DFT results

The (100) surface of Sc5GeS5 (C2/m) (11.0 Å film) was studied in PBEsol, where its work function φ equals 3.75 eV. Within r2SCAN+D3(BJ), Ge_Cd in CdMgO4Zn2 (I-4) (site fraction 1/5) (remark: doubtful) is found to have a ΔE_sub of 0.94 eV. A neutral O vacancy (site 6 of 8) in Ti3SiO8 (Cm) (36-atom cell, from the pure elements) was studied in r2SCAN, where its ΔEf equals 5.24 eV. Bi_Sb in full-Heusler MgPd2Sb (site fraction 1/8) was studied in r2SCAN, where its density of states N(E) averaged over approximately EF ± 0.4 eV equals 0.303 states/eV per atom. Within PBEsol, neutral Pd_i in Ni3PdSe6 (R3) (30-atom supercell) is found to have a density of states N(E) averaged over approximately EF ± 0.4 eV of 0.581 states/eV per atom. Within HSE06, neutral V_C in CGeHfZr (P-6m2) (32-atom simulation cell, with respect to the elemental phases) (remark: doubtful: it includes the strain energy of another functional's geometry) is found to have a ΔEf of 3.40 eV. Within PBEsol, neutral La_Ru (site 1 of 3) in Ge4La2RhRu3 (P-4m2) (30-atom simulation cell, with respect to the elemental phases) is found to have a ΔEf of 2.62 eV. Within r2SCAN, AsCa2NZn (P21/m) is found to have a shortest interatomic contact of 1.908 Å. Within r2SCAN+SOC, Ag8Al (I4/mmm) (remark: doubtful: it includes the strain energy of another functional's geometry) is found to have a formation energy per atom of -0.02 eV per atom. Neutral Ga_Pd (site 1 of 3) in Ga2La2NiPd3 (P3m1) (32-atom simulation cell, with respect to the elemental phases) was studied in HSE06 (remark: doubtful: it includes the strain energy of another functional's geometry), where its ΔEf equals 1.00 eV. Within HSE06, neutral V_Mg in Bi2Mg6N (Fm-3m) (36-atom simulation cell, with respect to the elemental phases) (remark: doubtful: it includes the strain energy of another functional's geometry) is found to have a ΔEf of -0.56 eV. Within HSE12s, Cu substituting for Cd (site 2 of 3) in MgCd7O8 (P3m1) (1 in 21) (remark: doubtful: the step to a band edge, which was taken from another method's bands, may not hold here) is found to have a computed largest Eg near the Fermi energy of 1.645 eV and a computed gap between the highest occupied and lowest unoccupied levels of 1.645 eV. Within SevenNet-l3i5 (machine-learned potential), Ca2PSbSr (P4mm) (remark: doubtful: it relaxed to a cell whose proportions differ from the given one's by over 8%) is found to have a c44 of 7.12 GPa, a VRH Poisson's ratio of 0.330, a polycrystalline longitudinal sound velocity of 3.650 km/s, a transverse sound velocity vt of the polycrystalline aggregate of 1.841 km/s and a Debye temperature from elastic constants of 185.2 K. Within r2SCAN, Ir_Si in chalcopyrite MgP2Si (I-42d) (site fraction 1/10) is found to have a M_tot per cell of 0.999 μ_B and a maximum atom-resolved spin moment of 0.335 μ_B. Within PBEsol, Ag8Ni (I4/mmm) is found to have a mean atomic volume of 15.9 A^3/atom. The (100) surface of CdCl4K2 (C2/m) (thickness t = 5.7 Å) was studied in r2SCAN+D3(BJ), where its E_vac − E_VBM equals 6.23 eV.